Computed values

Mg on C's site in 3C-SiC (space group F-43m) (charge +4, Mg relaxed off the site, like an interstitial beside a vacancy, no free-carrier scattering) was studied in HSE06 (partly with r2SCAN force constants) + T-matrix and Boltzmann transport (remark: the same calculation in r2SCAN missed its lab check on dopants that give free carriers; the defect's scattering is probably a little low; may not be converged in the phonon mesh; from a small supercell, whose images affect the defect strongly), where its lattice thermal conductivity at room temperature for a defect concentration of 1 × 10¹⁷ cm⁻³ equals 536 W/m-K, its k_L (300 K, defect conc. 1e18 cm⁻³) equals 502 W/m-K, its 300 K lattice thermal conductivity at a defect density of 1E19 cm-3 equals 377 W/m-K and its κ_L at room temperature with 1 × 10²⁰ defects/cm³ equals 182 W/m-K.